Within HSEsol, SnGe (C2/m) (8 GPa) is found to have a volume per atom of 25 A^3/atom. Within vdW-DF2, LaPt2Si (R-3m) is found to have a volume per atom of 22 A^3/atom.